Computed values

- Rb3OI (P63/mmc): OFR2 calculated largest eigenvalue gap in the neighborhood of the Fermi level 1.006 eV, calculated HOMO-LUMO energy gap ΔE_HL 1.006 eV
- ZrNbO4F (P2221): mBJ calculated largest eigenvalue gap in the neighborhood of the Fermi level 3.958 eV, calculated HOMO-LUMO energy gap ΔE_HL 3.958 eV